Calculated properties

Nb2W3Cr4 (space group P-3m1, trigonal) was studied in SevenNet-0 (machine-learned potential), where its shear modulus (Hill average) equals 34.15 GPa, its Young's modulus (Hill average) equals 98.23 GPa, its elastic constant C11 equals 309.2 GPa, its elastic constant C12 equals 243.1 GPa, its elastic constant C13 equals 238.9 GPa and its elastic constant C33 equals 321.6 GPa. MgZn4S4Se (space group R3m, rhombohedral) was studied in PET-OMat-S (machine-learned potential), where its shear modulus (Hill average) equals 28.70 GPa, its Young's modulus (Hill average) equals 74.67 GPa, its elastic constant C11 equals 104.1 GPa, its elastic constant C12 equals 46.33 GPa, its elastic constant C13 equals 35.86 GPa and its elastic constant C33 equals 118.3 GPa. AsTeS2 (space group P1) was studied in PET-OMat-S+D3(BJ) (machine-learned potential), where its shear modulus (Hill average) equals 11.84 GPa, its Young's modulus (Hill average) equals 27.23 GPa, its Poisson's ratio (Hill average) equals 0.150, its longitudinal speed of sound in a polycrystal equals 2.575 km/s, its transverse speed of sound in a polycrystal equals 1.653 km/s and its elastic Debye temperature equals 183.5 K. MgHgZn3Se5 (space group R3m, rhombohedral) was studied in PET-MAD-S 1.6 (machine-learned potential), where its shear modulus (Hill average) equals 22.51 GPa, its Young's modulus (Hill average) equals 59.26 GPa, its elastic constant C11 equals 86.63 GPa, its elastic constant C12 equals 37.14 GPa, its elastic constant C13 equals 33.55 GPa and its elastic constant C33 equals 103.4 GPa. Within PET-OMat-S (machine-learned potential), PdPtGe (space group P63mc, hexagonal) is found to have a shear modulus (Hill average) of 46.51 GPa, a Young's modulus (Hill average) of 126.5 GPa, an elastic constant C11 of 243.0 GPa, an elastic constant C12 of 151.6 GPa, an elastic constant C13 of 122.0 GPa and an elastic constant C33 of 151.4 GPa. Ni2PtAu9 (space group C2/m, monoclinic) was studied in EAM (force field), where its shear modulus (Hill average) equals 33.70 GPa, its Young's modulus (Hill average) equals 94.72 GPa, its highest zone-centre vibration of the computed cell equals 193.7 cm⁻¹, its energy of mixing from PtAu3 and NiAu3 in the R-3m structure equals -0.071 meV/atom, its Poisson's ratio (Hill average) equals 0.406 and its longitudinal speed of sound in a polycrystal equals 3.415 km/s. Ca2CdWO6 (space group R3, rhombohedral) was studied in PET-OMat-S (machine-learned potential), where its shear modulus (Hill average) equals 40.41 GPa, its Young's modulus (Hill average) equals 107.6 GPa, its elastic constant C11 equals 195.6 GPa, its elastic constant C12 equals 103.6 GPa, its elastic constant C13 equals 66.63 GPa and its elastic constant C33 equals 129.2 GPa. SrBO3 (space group P1) was studied in PBEsol, where its shear modulus (Hill average) equals 26.93 GPa, its Young's modulus (Hill average) equals 69.65 GPa, its Poisson's ratio (Hill average) equals 0.293, its longitudinal speed of sound in a polycrystal equals 5.055 km/s and its transverse speed of sound in a polycrystal equals 2.734 km/s. MgSnN2 (space group I-42d, tetragonal) was studied in PET-OMAD-S (machine-learned potential), where its shear modulus (Hill average) equals 58.79 GPa, its Young's modulus (Hill average) equals 152.6 GPa, its elastic constant C11 equals 168.1 GPa, its elastic constant C12 equals 99.36 GPa, its elastic constant C13 equals 105.8 GPa and its elastic constant C33 equals 173.9 GPa. Within PET-MAD-S 1.6 (machine-learned potential), Cs3NaTe (space group Pm-3m, cubic) is found to have a shear modulus (Hill average) of 7.88 GPa, a Young's modulus (Hill average) of 17.73 GPa, an elastic constant C11 of 17.77 GPa, an elastic constant C12 of 2.94 GPa, an elastic constant C44 of 8.21 GPa and a Poisson's ratio (Hill average) of 0.125. Within LDA, Sr2Ge (space group Fm-3m, cubic) is found to have a shear modulus (Hill average) of 18.53 GPa, a Young's modulus (Hill average) of 46.76 GPa, an elastic constant C11 of 68.79 GPa, an elastic constant C12 of 14.67 GPa and an elastic constant C44 of 14.32 GPa. Within PBEsol, GaAl2PAs2 (space group Imm2, orthorhombic) is found to have a shear modulus (Hill average) of 42.88 GPa, a Young's modulus (Hill average) of 108.2 GPa, a Poisson's ratio (Hill average) of 0.262, a Vickers hardness (empirical estimate) of 6.476 GPa and a longitudinal speed of sound in a polycrystal of 5.889 km/s.